crystal, symmetry, system, theory, remark, result, measured
CsKWF₆, F4̄3m, -, DFT-PBE, -, average DOS within approximately ±0.2 eV of the Fermi level 1.630 states/eV per atom, -
TaSnTe₄, -, atomically thin sheet, RPBE+SOC, doubtful, average DOS within approximately ±0.2 eV of the Fermi level 0.286 states/eV per atom, -
Cu₂NiPbS₄, I4̄, uniaxial [001] strain of -0.8%, DFT-PBEsol, -, lattice parameter a 5.439 angstrom; c-axis length 10.32 angstrom; density ρ 5.671 g cm⁻³; average nearest-neighbor distance ⟨dNN⟩ 2.252 angstrom; shortest S–neighbor distance in the first coordination shell 2.171 angstrom; maximum first-shell S–neighbour separation r_max 2.265 angstrom, -
TaNiSi2, I4/mmm, at 2.5 GPa, DFT-PBEsol, -, average DOS within approximately ±0.2 eV of the Fermi level 0.734 states/eV per atom; mean magnitude of the group velocity on the Fermi surface 3.050 10⁵ m/s, -
rock-salt CdS, -, -, r2SCAN+D3(BJ), -, arithmetic mean of the Voigt and Reuss shear moduli 40.83 GPa; Hill Young's modulus EH 105.9 GPa; total energy per atom referenced to the wurtzite (B4) structure 46.13 meV/atom; ν_VRH 0.297; longitudinal acoustic velocity (polycrystalline average) 4.841 km/s; vt (polycrystal) 2.603 km/s, "CdS (P63mc): Young's modulus 45 GPa, Poisson's ratio 0.38, longitudinal speed of sound 4.5 km/s (300 K); CdS (hexagonal, P63mc): shear modulus 15 GPa (293 K, polycrystal average from single-crystal data); CdS (wurtzite, P63mc): transverse speed of sound 1.84 km/s"
Cr6FeNi, Pm-3, -, SevenNet-l3i5 (machine-learned potential), -, ΔHf 0.00 eV/atom, -
ZrGeSiO₆, P2, -, DFT-PBE, -, V/N 18.6 Å³ per atom, -
WMoSe4, -, sheet, HSE06@PBE, -, computed lowest direct band-gap energy E_dir 2.051 eV, -